1. Ni$_3$Al$_4$(001) slab (C2/m), film thickness 9.1 Å: PBE average nearest-neighbour interatomic distance 2.398 Å, separation of the film's two opposite outermost atomic planes 7.492 Å, smallest interatomic separation 2.360 Å